## zinc-blende GeSi (F4̄3m), interstitial Au, ordered structure, +1 charge state
HSE06 results
remark: rough, as an atom is too loosely held to be harmonic
Au–Si bond-stretching stiffness for each of the 3 Si atoms closest to Au: 5.5 eV/Å²
Au–Ge bond-stretching stiffness for each of the 3 Ge atoms closest to Au: 5.6 eV/Å²